Computed values

Al4As2O9 (space group No. 55) / G₀W₀@r2SCAN (with r2SCAN's spin-orbit coupling added) / calculated G0W0+SOC direct band gap 6.55 eV / lowest direct bandgap relative to the fundamental bandgap (one-shot GW with spin-orbit interaction) 0.09 eV
Ta9VO25 (space group I-4), (100) surface / r2SCAN / γ_surf 1.2 J m⁻²
Ga2Te3 (gallium sesquitelluride) (space group No. 9), Cr substitutional on Ga / r2SCAN+rVV10, against HSE06's band edges / acceptor ionization energy 0.42 eV / energy separation between the deepest defect level and the nearest band edge 0.42 eV / defect PL peak position 0.77 eV / classical capture barrier 0.92 eV
y-YPS / r2SCAN / density 4.06 g/cc / decomposition energy (negative if stable) 6 meV/atom / energy of cohesion 6.91 eV per atom [measured: Y2Si2O7 (phase not stated): density = 4.06 g/cm³]
CdI2-type platinic oxide, C substitutional on O / r2SCAN+rVV10, against HSE06's band edges / acceptor ionization energy 2.09 eV / energy separation between the deepest defect level and the nearest band edge 0.87 eV / defect PL peak position 1.78 eV / classical capture barrier 2.52 eV
ZnBeGe2N4 (space group I-4), interstitial Li / r2SCAN / lattice volume expansion due to a single lithium interstitial 10.7 Å^3 / Δμ_tot of the cell upon incorporation of a single Li atom 0.00 μB
As4S5 (space group P21/m), interstitial Ag / the study of a defect in DD-RSH-CAM (on r2SCAN+rVV10's structures) / donor level below the CBM (DD-RSH-CAM) 0.26 eV / DD-RSH-CAM acceptor transition level of the defect relative to the valence band maximum 2.69 eV / DD-RSH-CAM energy separation between the deepest defect level and the nearer of the VBM and CBM 0.26 eV
Ag5GeO4 (space group No. 14) / r2SCAN / G 23 GPa / tensile modulus 64 GPa
Lu7Y8MnO16(O2)8 (space group No. 1) / r2SCAN / bulk modulus B_0 146 GPa
Ti3V (space group No. 71), spin-unpolarized / r2SCAN / density 4.99 g/cc / energy of cohesion 4.55 eV per atom / N(E_F) 2.009 per eV per atom
ordered MoSe0.5S1.5 (space group No. 194) / DD-RSH-CAM with spin-orbit coupling / calculated energy by which the lowest direct gap exceeds the band gap with the DD-RSH-CAM functional 0.44 eV
AuZnGa (space group F-43m) / r2SCAN / volume 18 Å³ per atom